Computed values

amorphous Ta3N5, reaction Ta-N + H2O → Ta-OH + H-N of one molecule with one Ta-N bond, at one 1.91 Å bond picked as typical, with the attacked Ta bonded to 4 N, and the leaving N to 3 Ta at angles of 109° and 133° to the bond, in the product / r²SCAN+rVV10 (remark: a learned potential made the glass; other bonds change too; the molecule splits at another bond first; the attacked bond doesn't fully break) / net Bader charge of the tantalum atom under attack 2.53 e / Bader charge on the leaving N atom -1.51 e / Bader effective charge of the O atom originating from the molecule -1.32 e / Bader charge on the transferred H atom 0.46 e
Ta2O5 glass, reaction Ta-O + NH3 → Ta-NH2 + H-O of one molecule with one Ta-O bond, before the molecule arrives, at one 2.04 Å bond selected for its low-energy transition state, attacked Ta coordinated to 6 O, leaving O to 2 Ta at 159° to that bond / r²SCAN+rVV10 (remark: a learned potential made the glass) / net Bader charge of the tantalum atom under attack 2.99 e / Bader charge on the leaving O atom -1.15 e